First-principles data

Within r2SCAN+rVV10 on rescaled r2SCAN geometries, N trapped at a vacancy of O in IrO2 (P42/mnm) (remark: not checked against measurements) is found to have a log₁₀(N_vac/N_host) for a trapped N fraction of 0.5 at T = 100 °C of -76.7, a log₁₀(N_vac/N_host) for a trapped N fraction of 0.5 at T = 400 °C of -42.5 and a log₁₀(N_vac/N_host) for a trapped N fraction of 0.5 at T = 800 °C of -26.6.
N at a vacancy trap on the C sublattice of CMo2 (#60) was studied in r2SCAN+rVV10 on rescaled r2SCAN geometries (remark: not checked against measurements; the lowest interstitial has a host atom off its site, which may take a high barrier to reach; in the undisturbed crystal it would dissolve less, bind to vacancies more strongly and perhaps move faster), where its log₁₀(N_vac/N_host) for a trapped N fraction of 0.5 at T = 100 °C equals -27.9, its log₁₀(N_vac/N_host) for a trapped N fraction of 0.5 at T = 400 °C equals -15.5 and its log₁₀(N_vac/N_host) for a trapped N fraction of 0.5 at T = 800 °C equals -9.7.
N at a vacancy trap on the Si sublattice of Si2W (#139) was studied in r2SCAN (remark: not checked against measurements), where its log₁₀(N_vac/N_host) for a trapped N fraction of 0.5 at T = 100 °C equals -24.8, its log₁₀(N_vac/N_host) for a trapped N fraction of 0.5 at T = 400 °C equals -13.8 and its log₁₀(N_vac/N_host) for a trapped N fraction of 0.5 at T = 800 °C equals -8.8.